Computed values

compound	space group	theory	average QTAIM atomic volume of Li [Å³]	average QTAIM atomic volume of Gd [Å³]	average QTAIM atomic volume of B [Å³]	average QTAIM atomic volume of O [Å³]
lithium gadolinium borate	P2₁/c	DFT (r2SCAN)	3.1	13.9	1.7	16.9